Simulation summary

r²SCAN gives HfPt₂Cu (space group I4/mmm) an unscreened free-electron (Drude) plasma energy of 5.05 eV, a lowest principal unscreened plasma frequency of 4.18 eV, a lowest plasmon energy of 14.21 eV, a threshold photon energy ħω_ib for interband absorption of 0.85 eV, a percentage of solar radiation absorbed by an opaque slab of 47 % and a luminous transmittance T_lum for a 10 nm thin film of 20 %.

r²SCAN predicts that ZnTi₅N₆ (space group C2/m) has an unscreened free-electron (Drude) plasma energy of 4.87 eV, a lowest principal unscreened plasma frequency of 3.84 eV, a lowest plasmon energy of 2.14 eV, an extent of the optically clear region above the plasmon energy of 0.00 eV, a plasmonic quality factor −ε_1/ε_2 at 633 nm of 0.81 and a percentage of solar radiation absorbed by an opaque slab of 43 %.

r²SCAN gives BaIn4F12 (space group Im-3m) an unscreened free-electron (Drude) plasma energy of 2.30 eV, a lowest plasmon energy of 2.22 eV, an extent of the optically clear region above the plasmon energy of 5.25 eV, a plasmonic quality factor −ε_1/ε_2 at 633 nm of 4.4, a percentage of solar radiation absorbed by an opaque slab of 36 % and a luminous transmittance T_lum for a 10 nm thin film of 99 %.

r2SCAN+rVV10 predicts that Y₆BiSb₂As₃ (space group C2/m) has an unscreened free-electron (Drude) plasma energy of 2.24 eV, a lowest principal unscreened plasma frequency of 2.17 eV, a lowest plasmon energy of 15.65 eV, a percentage of solar radiation absorbed by an opaque slab of 62 %, a luminous transmittance T_lum for a 10 nm thin film of 40 % and a spectral width of the hyperbolic regime of 0.00 eV.

r²SCAN predicts that Zr₃Ta₂C₅ (space group R3̄m) has an unscreened free-electron (Drude) plasma energy of 5.16 eV, a lowest plasmon energy of 17.62 eV, a percentage of solar radiation absorbed by an opaque slab of 49 %, a luminous transmittance T_lum for a 10 nm thin film of 49 %, a spectral width of the hyperbolic regime of 0.00 eV and an average interband ε₂ between 800 and 2500 nm of 12.

r²SCAN gives LaZn₂AlGe (space group P4/nmm) an unscreened free-electron (Drude) plasma energy of 3.23 eV, a lowest principal unscreened plasma frequency of 2.74 eV, a lowest plasmon energy of 13.57 eV, a percentage of solar radiation absorbed by an opaque slab of 42 %, a luminous transmittance T_lum for a 10 nm thin film of 19 % and a spectral width of the hyperbolic regime of 0.00 eV.

r²SCAN gives LaNiCuIn₅ (space group Imm2) an unscreened free-electron (Drude) plasma energy of 4.17 eV, a lowest principal unscreened plasma frequency of 3.65 eV, a lowest plasmon energy of 11.92 eV, a plasmonic quality factor −ε_1/ε_2 at 633 nm of 0.18, a percentage of solar radiation absorbed by an opaque slab of 37 % and a luminous transmittance T_lum for a 10 nm thin film of 18 %.

r²SCAN predicts that Ca₂LaSi₄ (space group Immm) has an unscreened free-electron (Drude) plasma energy of 3.45 eV, a lowest principal unscreened plasma frequency of 2.71 eV, a lowest plasmon energy of 13.61 eV, a percentage of solar radiation absorbed by an opaque slab of 52 %, a luminous transmittance T_lum for a 10 nm thin film of 44 % and a spectral width of the hyperbolic regime of 0.00 eV.

r²SCAN predicts that Hf3Ni2AuZn3 (space group P-62m) has an unscreened free-electron (Drude) plasma energy of 3.74 eV, a lowest principal unscreened plasma frequency of 2.58 eV, a lowest plasmon energy of 14.29 eV, a percentage of solar radiation absorbed by an opaque slab of 44 %, a luminous transmittance T_lum for a 10 nm thin film of 14 % and a spectral width of the hyperbolic regime of 0.00 eV.

r²SCAN predicts that Y2Rh5Zn5 (space group Pmmm) has an unscreened free-electron (Drude) plasma energy of 4.24 eV, a lowest principal unscreened plasma frequency of 2.79 eV, a lowest plasmon energy of 13.19 eV, a plasmonic quality factor −ε_1/ε_2 at 633 nm of 0.49, a percentage of solar radiation absorbed by an opaque slab of 36 % and a luminous transmittance T_lum for a 10 nm thin film of 25 %.

r²SCAN gives ordered Mg₁.₅Zn₃.₅Ag (space group R3̄m) an unscreened free-electron (Drude) plasma energy of 5.44 eV, a lowest principal unscreened plasma frequency of 5.07 eV, a lowest plasmon energy of 10.83 eV, a plasmonic quality factor −ε_1/ε_2 at 633 nm of 0.83, a percentage of solar radiation absorbed by an opaque slab of 23 % and a luminous transmittance T_lum for a 10 nm thin film of 15 %.

r²SCAN predicts that Y2RuAg (space group P4/mmm) has an unscreened free-electron (Drude) plasma energy of 4.80 eV, a lowest principal unscreened plasma frequency of 4.21 eV, a lowest plasmon energy of 11.57 eV, a plasmonic quality factor −ε_1/ε_2 at 633 nm of 0.16, a percentage of solar radiation absorbed by an opaque slab of 42 % and a luminous transmittance T_lum for a 10 nm thin film of 32 %.

r²SCAN predicts that V₅Mn₄Co (space group P4/mmm) has an unscreened free-electron (Drude) plasma energy of 3.50 eV, a lowest principal unscreened plasma frequency of 2.60 eV, a lowest plasmon energy of 15.85 eV, a percentage of solar radiation absorbed by an opaque slab of 44 %, a luminous transmittance T_lum for a 10 nm thin film of 21 % and a spectral width of the hyperbolic regime of 0.00 eV.

r²SCAN predicts that PtCu₂Au₂ (space group Cmmm) has an unscreened free-electron (Drude) plasma energy of 7.04 eV, a lowest principal unscreened plasma frequency of 6.86 eV, a plasmonic quality factor −ε_1/ε_2 at 633 nm of 0.46, a percentage of solar radiation absorbed by an opaque slab of 31 %, a luminous transmittance T_lum for a 10 nm thin film of 28 % and a spectral width of the hyperbolic regime of 0.00 eV.

r²SCAN predicts that Ga3Bi (space group P4mm) has an unscreened free-electron (Drude) plasma energy of 7.32 eV, a lowest principal unscreened plasma frequency of 6.53 eV, a lowest plasmon energy of 13.90 eV, a plasmonic quality factor −ε_1/ε_2 at 633 nm of 0.46, a percentage of solar radiation absorbed by an opaque slab of 23 % and a luminous transmittance T_lum for a 10 nm thin film of 8 %.

r²SCAN predicts that Ca₃Cu₇Si₄ (space group C2/m) has an unscreened free-electron (Drude) plasma energy of 3.86 eV, a lowest principal unscreened plasma frequency of 2.64 eV, a lowest plasmon energy of 14.43 eV, a percentage of solar radiation absorbed by an opaque slab of 45 %, a luminous transmittance T_lum for a 10 nm thin film of 26 % and a spectral width of the hyperbolic regime of 0.00 eV.

r²SCAN predicts that Ba₂MgRh₄Sn₃ (space group P4̄m2) has an unscreened free-electron (Drude) plasma energy of 3.44 eV, a lowest principal unscreened plasma frequency of 3.18 eV, a lowest plasmon energy of 11.53 eV, a plasmonic quality factor −ε_1/ε_2 at 633 nm of 0.07, a percentage of solar radiation absorbed by an opaque slab of 42 % and a luminous transmittance T_lum for a 10 nm thin film of 27 %.

r²SCAN gives MgRh₂Ir (space group Imm2) an unscreened free-electron (Drude) plasma energy of 5.68 eV, a lowest principal unscreened plasma frequency of 3.79 eV, a plasmonic quality factor −ε_1/ε_2 at 633 nm of 0.29, a percentage of solar radiation absorbed by an opaque slab of 29 %, a luminous transmittance T_lum for a 10 nm thin film of 13 % and a spectral width of the hyperbolic regime of 0.00 eV.

r2SCAN+rVV10 gives Eu₂PI (space group R3̄m) an unscreened free-electron (Drude) plasma energy of 0.80 eV, a lowest principal unscreened plasma frequency of 0.63 eV, a percentage of solar radiation absorbed by an opaque slab of 77 %, a luminous transmittance T_lum for a 10 nm thin film of 67 % and an average interband ε₂ between 800 and 2500 nm of 6.2.

r²SCAN gives Ba₂Mg₃In₅ (space group P4̄m2) an unscreened free-electron (Drude) plasma energy of 4.14 eV, a lowest principal unscreened plasma frequency of 2.79 eV, a lowest plasmon energy of 10.20 eV, a plasmonic quality factor −ε_1/ε_2 at 633 nm of 0.20, a percentage of solar radiation absorbed by an opaque slab of 38 % and a luminous transmittance T_lum for a 10 nm thin film of 21 %.

r²SCAN gives Pt₂Ga₃ (space group P3̄m1) an unscreened free-electron (Drude) plasma energy of 5.41 eV, a lowest principal unscreened plasma frequency of 4.09 eV, a percentage of solar radiation absorbed by an opaque slab of 44 %, a luminous transmittance T_lum for a 10 nm thin film of 22 % and an average interband ε₂ between 800 and 2500 nm of 20.

r²SCAN gives Y₂Pd₄AlSn₃ (space group P4̄m2) an unscreened free-electron (Drude) plasma energy of 4.82 eV, a lowest principal unscreened plasma frequency of 3.94 eV, a lowest plasmon energy of 13.48 eV, a plasmonic quality factor −ε_1/ε_2 at 633 nm of 0.44, a percentage of solar radiation absorbed by an opaque slab of 40 % and a luminous transmittance T_lum for a 10 nm thin film of 40 %.

r²SCAN gives Ni2RhSe2 (space group P-1) an unscreened free-electron (Drude) plasma energy of 3.00 eV, a lowest principal unscreened plasma frequency of 2.58 eV, a lowest plasmon energy of 20.68 eV, a plasmonic quality factor −ε_1/ε_2 at 633 nm of 0.32, a percentage of solar radiation absorbed by an opaque slab of 37 % and a luminous transmittance T_lum for a 10 nm thin film of 24 %.

r²SCAN predicts that Ca₂AgZn₃ (space group Fmmm) has an unscreened free-electron (Drude) plasma energy of 5.28 eV, a lowest principal unscreened plasma frequency of 4.94 eV, a lowest plasmon energy of 10.66 eV, a plasmonic quality factor −ε_1/ε_2 at 633 nm of 1.8, a percentage of solar radiation absorbed by an opaque slab of 22 % and a luminous transmittance T_lum for a 10 nm thin film of 46 %.

r²SCAN predicts that Ni₂GaP (space group P2₁/c) has an unscreened free-electron (Drude) plasma energy of 3.97 eV, a lowest principal unscreened plasma frequency of 3.62 eV, a lowest plasmon energy of 20.13 eV, a percentage of solar radiation absorbed by an opaque slab of 44 %, a luminous transmittance T_lum for a 10 nm thin film of 24 % and a spectral width of the hyperbolic regime of 0.00 eV.

r²SCAN gives Hf₅Rh₃ (space group P4/mmm) an unscreened free-electron (Drude) plasma energy of 4.12 eV, a lowest principal unscreened plasma frequency of 2.78 eV, a lowest plasmon energy of 12.98 eV, a percentage of solar radiation absorbed by an opaque slab of 42 %, a luminous transmittance T_lum for a 10 nm thin film of 25 % and a spectral width of the hyperbolic regime of 0.00 eV.

r2SCAN+rVV10 predicts that gallium bismuthide (space group Cmcm) has an unscreened free-electron (Drude) plasma energy of 9.54 eV, a lowest principal unscreened plasma frequency of 8.67 eV, a lowest plasmon energy of 14.00 eV, a plasmonic quality factor −ε_1/ε_2 at 633 nm of 1.9, a percentage of solar radiation absorbed by an opaque slab of 13 % and a luminous transmittance T_lum for a 10 nm thin film of 16 %.

r²SCAN predicts that SrAg₈Zn₄ (space group I4/mmm) has an unscreened free-electron (Drude) plasma energy of 6.26 eV, a lowest plasmon energy of 7.59 eV, a plasmonic quality factor −ε_1/ε_2 at 633 nm of 1.7, a percentage of solar radiation absorbed by an opaque slab of 19 %, a luminous transmittance T_lum for a 10 nm thin film of 33 % and a spectral width of the hyperbolic regime of 0.00 eV.

r²SCAN gives LaRh2Al2 (space group I4/mmm) an unscreened free-electron (Drude) plasma energy of 3.57 eV, a lowest principal unscreened plasma frequency of 1.68 eV, a lowest plasmon energy of 13.50 eV, a plasmonic quality factor −ε_1/ε_2 at 633 nm of 0.20, a percentage of solar radiation absorbed by an opaque slab of 39 % and a luminous transmittance T_lum for a 10 nm thin film of 27 %.

r²SCAN predicts that BaGa₂Al₂ (space group I4/mmm) has an unscreened free-electron (Drude) plasma energy of 5.01 eV, a lowest principal unscreened plasma frequency of 3.45 eV, a lowest plasmon energy of 11.84 eV, a plasmonic quality factor −ε_1/ε_2 at 633 nm of 0.05, a percentage of solar radiation absorbed by an opaque slab of 38 % and a luminous transmittance T_lum for a 10 nm thin film of 18 %.

r²SCAN predicts that Ca₂PdSn (space group Amm2) has an unscreened free-electron (Drude) plasma energy of 3.82 eV, a lowest principal unscreened plasma frequency of 2.54 eV, a lowest plasmon energy of 6.73 eV, a plasmonic quality factor −ε_1/ε_2 at 633 nm of 0.51, a percentage of solar radiation absorbed by an opaque slab of 46 % and a luminous transmittance T_lum for a 10 nm thin film of 40 %.

r²SCAN gives ordered SrNi₂Ge₀.₅Si₀.₅ (space group P3̄m1) an unscreened free-electron (Drude) plasma energy of 5.39 eV, a lowest principal unscreened plasma frequency of 1.51 eV, a lowest plasmon energy of 12.46 eV, a plasmonic quality factor −ε_1/ε_2 at 633 nm of 0.10, a percentage of solar radiation absorbed by an opaque slab of 43 % and a luminous transmittance T_lum for a 10 nm thin film of 38 %.